Simulation summary

## holmium tantalate (C2/c)
HSE06 results
remark: 4f levels left out
calculated band gap: 5.8 eV

## Ca$_{3}$Si$_{2}$O$_{6}$(OH)$_{2}$·2H$_{2}$O (Cc)
HSE06 results
calculated band gap: 6.6 eV

## ZnCoAl4O8 (F-43m)
HSE06 results
calculated band gap: 5.0 eV

## AlCrNb (Amm2)
HSE06 results
calculated band gap: 0.0 eV

## PdRb$_{5}$O$_{2}$I (P4/mmm)
r2SCAN+rVV10 results
calculated band gap: 0.5 eV

## Sn$_{2}$BiAgTe$_{4}$ (P2/m)
HSE06 results
calculated band gap: 0.0 eV

## PuDy$_{3}$K$_{4}$S$_{8}$ (R-3m)
HSE06 results
remark: 4f levels left out
calculated band gap: 2.4 eV

## PrLaCs$_{2}$S$_{4}$ (P2/m)
r2SCAN+rVV10 results
remark: 4f levels left out
calculated band gap: 2.6 eV

## BaRhF6 (R-3)
r2SCAN results
calculated band gap: 0.3 eV

## SnAl$_{2}$Au$_{8}$ (C2/m)
HSE06 results
calculated band gap: 0.0 eV

## PbKCl$_{3}$ (Cmcm)
HSE06 results
calculated band gap: 4.2 eV

## Rh$_{2}$Pb$_{2}$O$_{7}$ pyrochlore
HSE06 results
calculated band gap: 1.1 eV